DFT results

| crystal | case | method | remark | result |
|---|---|---|---|---|
| bare Cu(111) surface | reaction Ru(PhEt)(Et-chd) → Ru(PhEt)* + Et-chd* (Ru(PhEt)(Et-chd) = (1-ethyl-1,4-cyclohexadiene)(ethylbenzene)ruthenium) at a full inhibitor layer of acetic acid (bound by AcOH → C2H3O2* + ½ H2; 6.7 per nm²), less one molecule per cell,, 1.48 nm² cell | optB88-vdW//r2SCAN+rVV10 | not checked against measurements; a surface atom is drawn up, over an unknown barrier; from a constrained structure, not a true saddle; the inhibitors move aside, over an unknown barrier | apparent barrier (transition state vs. separated reactants) 1.98 eV; reaction barrier from the adsorbed state 2.85 eV; TS energy on the inhibited surface relative to that on the uninhibited surface, each at its best site 2.16 eV |
| bare W(110) surface | reaction [C4H9S]* + SiH(NMe2)3 → NMe2* + [C4H9S]SiH(NMe2)2 (SiH(NMe2)3 = tris(dimethylamino)silane) at a full inhibitor layer of butanethiol (bound by BuSH → C4H9S* + ½ H2; 6.1 per nm²), 1.48 nm² cell | r2SCAN+rVV10 | not checked against measurements; from a constrained structure, not a true saddle | apparent barrier (transition state vs. separated reactants) 9.37 eV; reaction barrier from the adsorbed state 9.83 eV |